## HfMo2 (Fd-3m), neutral Mo vacancy, 24-atom cell
DFT (r2SCAN) results
DOS within ~0.4 eV of E_F: 0.746 states/eV per atom

## Sc7AlN8 (Pmmm), neutral N vacancy (site 4 of 4), 32-atom cell, from the pure elements
OFR2 results
remark: doubtful: it includes the strain energy of another functional's geometry
defect formation energy: 3.7 eV